* reaction Rh(MeCp)(chd)* + O* → Rh(MeCp)* + cyclo[CH(O)CHCH2CH2CHCH]* on Rh(100), chd: 1,3-cyclohexadiene: harmonic transition-state theory on optB88-vdW//rev-vdW-DF2 (remark: the same calculation in rev-vdW-DF2 missed its lab check on barriers; an adsorbed state has a lower form, perhaps behind a barrier; the path may rise further; only an estimate, as no saddle converged) log10 of the forward rate constant in s⁻¹ (200 °C, per site at unit coverages) 5.7, log10 of the forward rate constant in s⁻¹ (300 °C, per site at unit coverages) 6.7, log10 of the forward rate constant in s⁻¹ (400 °C, per site at unit coverages) 7.4
* the reaction IrCp(CO)2* → Ir(cyclo[CCHCHCHCH])(CO)2* + H* on Ir(111) precovered with 5.6 NH per nm², 1.61 nm² cell: harmonic transition-state theory on rev-vdW-DF2 (remark: this method missed its lab check on clean surfaces' barriers; the layer rearranges into a lower form than its reference; the layer has a lower arrangement that the search missed; counts from the reactant's rearranged layer; the top may be too high, as its layer is in a higher form than the reactant's; the search may have missed a lower arrangement of the layer; may be too fast, as any rise to the separated fragments isn't counted) log10 of the forward rate constant in s⁻¹ (200 °C) -0.5, log10 of the forward rate constant in s⁻¹ (300 °C) 1.8, log10 of the forward rate constant in s⁻¹ (400 °C) 3.5